Q: What does linear response in r2SCAN give for Os<sub>3</sub>Nb<sub>2</sub>Zr<sub>3</sub> [P6<sub>3</sub>/mcm, hexagonal]?
A: The e-ph coupling parameter λ from the r²SCAN meta-GGA is 0.65.

Q: What does linear response in r2SCAN give for PbZn<sub>3</sub>Nd [I4mm, tetragonal]?
A: The e-ph coupling parameter λ from the r²SCAN meta-GGA is 0.39.

Q: What does linear response in r2SCAN give for Ra8Hg4Sn3Bi [Pm-3m]?
A: The e-ph coupling parameter λ from the r²SCAN meta-GGA is 0.29.

Q: What does linear response in r2SCAN give for Ir<sub>2</sub>La<sub>6</sub>O [P2<sub>1</sub>/c, monoclinic]?
A: The e-ph coupling parameter λ from the r²SCAN meta-GGA is 0.57.